We ran RPBE//rev-vdW-DF2 on CH3CH2CHCH2 adsorbed on Mo(110) (remark: the same calculation in rev-vdW-DF2 missed its lab check on binding energies) and found that its free energy of adsorption with harmonic vibrational contributions at 200 °C and 10 Pa is 0.65 eV, its free energy of adsorption with harmonic vibrational contributions at 300 °C and 10 Pa is 0.94 eV and its free energy of adsorption with harmonic vibrational contributions at 400 °C and 10 Pa is 1.22 eV.
When HCHO adspecies on the Si termination of CoSi2(111) is calculated with r²SCAN+rVV10//rev-vdW-DF2 (remark: the same calculation in rev-vdW-DF2 missed its lab check on binding energies), the free energy of adsorption with harmonic vibrational contributions at 200 °C and 10 Pa is -0.15 eV, the free energy of adsorption with harmonic vibrational contributions at 300 °C and 10 Pa is 0.12 eV and the free energy of adsorption with harmonic vibrational contributions at 400 °C and 10 Pa is 0.38 eV.
When CO2 on the Al-terminated (001) surface of θ-phase CuAl2 is calculated with RPBE//rev-vdW-DF2 (remark: the same calculation in rev-vdW-DF2 missed its lab check on binding energies), the free energy of adsorption with harmonic vibrational contributions at 200 °C and 10 Pa is 0.51 eV, the free energy of adsorption with harmonic vibrational contributions at 300 °C and 10 Pa is 0.76 eV and the free energy of adsorption with harmonic vibrational contributions at 400 °C and 10 Pa is 1.00 eV.
We ran r²SCAN+rVV10//rev-vdW-DF2 on Ru(C2H5)Cp(CO)2 adsorbed on Ru(0001) (remark: the same calculation in rev-vdW-DF2 missed its lab check on binding energies) and found that its free energy of adsorption with harmonic vibrational contributions at 200 °C and 10 Pa is -1.81 eV, its free energy of adsorption with harmonic vibrational contributions at 300 °C and 10 Pa is -1.50 eV and its free energy of adsorption with harmonic vibrational contributions at 400 °C and 10 Pa is -1.18 eV.
We ran r²SCAN+rVV10//rev-vdW-DF2 on surface-bound CH3NH2 on (10-11)-oriented hexagonal MoSi2 with silicon termination (remark: the same calculation in rev-vdW-DF2 missed its lab check on binding energies) and found that its free energy of adsorption with harmonic vibrational contributions at 200 °C and 10 Pa is -0.14 eV, its free energy of adsorption with harmonic vibrational contributions at 300 °C and 10 Pa is 0.12 eV and its free energy of adsorption with harmonic vibrational contributions at 400 °C and 10 Pa is 0.37 eV.
We ran r²SCAN+rVV10//rev-vdW-DF2 on Ti(C6H6)2/C49-TiSi2(021) (Si-terminated, a < c < b) (remark: the same calculation in rev-vdW-DF2 missed its lab check on binding energies) and found that its free energy of adsorption with harmonic vibrational contributions at 200 °C and 10 Pa is 0.35 eV, its free energy of adsorption with harmonic vibrational contributions at 300 °C and 10 Pa is 0.60 eV and its free energy of adsorption with harmonic vibrational contributions at 400 °C and 10 Pa is 0.86 eV.
When CpH adsorbed on Ni-terminated δ-Ni2Si(100) (axes b < a < c) is calculated with RPBE//rev-vdW-DF2 (remark: the same calculation in rev-vdW-DF2 missed its lab check on binding energies), the free energy of adsorption with harmonic vibrational contributions at 200 °C and 10 Pa is 0.39 eV, the free energy of adsorption with harmonic vibrational contributions at 300 °C and 10 Pa is 0.66 eV and the free energy of adsorption with harmonic vibrational contributions at 400 °C and 10 Pa is 0.94 eV.
When PF3* on Rh(211) is calculated with optB88-vdW//rev-vdW-DF2 (remark: the same calculation in rev-vdW-DF2 missed its lab check on binding energies), the free energy of adsorption with harmonic vibrational contributions at 200 °C and 10 Pa is -0.59 eV, the free energy of adsorption with harmonic vibrational contributions at 300 °C and 10 Pa is -0.34 eV and the free energy of adsorption with harmonic vibrational contributions at 400 °C and 10 Pa is -0.10 eV.